[DFT-r2SCAN] InGaZnO4 quenched into the amorphous state at 270 K ps⁻¹, O atom (bonded to 1 In and 3 Zn; 3.06 Å from the defect) at interstitial H (charge -1; as H on metal; nearest metals Zn at 1.6 Å, In at 1.9 Å, Zn at 2.9 Å, In at 3.1 Å and Ga at 3.2 Å) (remark: such values missed their lab check; a learned potential made the glass; usually not the lowest form at this charge; the sign means little, as η is near 1): ¹⁷O quadrupole coupling constant (C_Q) = -1.68 MHz, quadrupolar asymmetry = 0.90
[r2SCAN with semicore states] amorphous oxide with a metal composition of In:Ga:Zn = 2:1:1, O atom (bonded to 3 In at 2.04 to 2.10 Å), defect-free, quenched sample 4 (remark: such values missed their lab check; a learned potential made the glass): ¹⁷O quadrupole coupling constant (C_Q) = 4.24 MHz
[HSE06 on r2SCAN geometries] amorphous oxide with a metal composition of In:Ga:Zn = 1:2:1, O atom (bonded to 2 Ga and 1 Zn; 2.87 Å from the defect) at an O vacancy holding one H (charge +1; as H on metal; the missing O was bonded to 1 Ga and 3 Zn; nearest metals Zn at 1.7 Å, Zn at 1.9 Å, Zn at 2.1 Å, Ga at 2.7 Å and In at 3.5 Å) (remark: such values missed their lab check; a learned potential made the glass): ¹⁷O quadrupole coupling constant (C_Q) = 5.54 MHz
[LAK on r2SCAN geometries] amorphous oxide with a metal composition of In:Ga:Zn = 2:2:1, O atom (bonded to 2 In, 1 Ga and 1 Zn at 1.83 to 2.47 Å), defect-free, quenched sample 8 (remark: such values missed their lab check; a learned potential made the glass): ¹⁷O quadrupole coupling constant (C_Q) = 3.96 MHz
[DFT-r2SCAN] amorphous oxide with a metal composition of In:Ga:Zn = 3:1:1, O atom (bonded to 2 In and 1 Ga; 3.29 Å from the defect) at an O vacancy holding two H (charge +2; as one H on metal and a hydroxyl; the missing O was bonded to 3 In and 1 Ga; nearest metals Ga at 1.7 Å, In at 2.3 Å, In at 2.6 Å, In at 2.9 Å and In at 3.3 Å) (remark: such values missed their lab check; a learned potential made the glass): ¹⁷O quadrupole coupling constant (C_Q) = 5.84 MHz, quadrupolar asymmetry = 0.22
[LAK on r2SCAN geometries] amorphous oxide with a metal composition of In:Ga:Zn = 5:1:3, O atom (bonded to 1 In, 1 Ga and 1 Zn; 2.44 Å from the defect) at interstitial H (charge +1; as a hydroxyl; nearest metals Zn at 2.3 Å, In at 2.6 Å, In at 2.7 Å, In at 2.7 Å and Zn at 3.0 Å) (remark: such values missed their lab check; a learned potential made the glass): ¹⁷O quadrupole coupling constant (C_Q) = 4.35 MHz
[LAK on r2SCAN geometries] In2O3 in the amorphous state, O atom (bonded to 4 In; to 3 In without the defect; 3.28 Å from the defect) at interstitial H (charge -1; as a hydroxyl; nearest metals In at 2.6 Å, In at 2.6 Å, In at 2.8 Å, In at 2.9 Å and In at 3.0 Å) (remark: such values missed their lab check; a learned potential made the glass; it may ionize in a larger cell; metals trap two of the electrons, and in HSE06 such forms are almost never as stable as charge +1; includes a lasting rearrangement of the glass): ¹⁷O quadrupole coupling constant (C_Q) = 1.84 MHz
[HSE06 on r2SCAN geometries] amorphous oxide with a metal composition of In:Ga:Zn = 1:1:2, O atom (bonded to 1 In, 1 Ga and 1 Zn; 2.99 Å from the defect) at an O vacancy (charge +2; the missing O was bonded to 1 In and 2 Ga; nearest metals In at 2.2 Å, Ga at 3.0 Å, Ga at 3.0 Å, Zn at 3.1 Å and Ga at 3.4 Å) (remark: such values missed their lab check; a learned potential made the glass): ¹⁷O quadrupole coupling constant (C_Q) = 6.46 MHz